Simulation summary

m-ZrO$_2$, $\mathrm{Ru_{Zr}}$ center, charge -1, spin 1/2, about C1 symmetry, nucleus: Zr with 7 O at 2.05 to 2.29 Å, 3.33 Å from the atom with the most spin by HSE (remark: hardly checked against measurements for such a metal; the isotropic part lacks core polarization) → axial ⁹¹Zr hyperfine coupling b (A∥ = a + 2b) -0.70 MHz